We ran ωB97M-V//ωB97X-D3(BJ) on the gas-phase dissociation SnCl2(PMe3)⁺ → SnCl2⁺ + PMe3 (remark: not checked against measurements) and found that its 0 K dissociation energy is 3.08 eV.
We ran rev-vdW-DF2 on r²SCAN+rVV10 geometries on the reaction Al-O + NH3 → Al-NH2 + H-O of one molecule with one Al-O bond in a-HfAl2O5 (at one 1.83 Å bond picked for a low transition state and for a low product, with the attacked Al bonded to 4 O, and the leaving O to 2 Al and 1 Hf at angles of 109° and 132° to the bond) (remark: not checked against measurements; a learned potential made the glass; other bonds change too; the search is unsure in glasses with a metal) and found that its energy of the pre-reaction complex relative to the gas-phase molecule and the bare glass is 0.55 eV.